Calculated properties

Calculations on a two-dimensional crystal of InPN<sub>2</sub> (two monolayers in the same orientation, nitrogen above indium) with PBE+D3(BJ) yield an electronic density of states near the Fermi level (within about 0.2 eV) of 0.217 states/eV per atom and an interlayer binding energy E<sub>b</sub> of the two sheets of 0.369 J/m².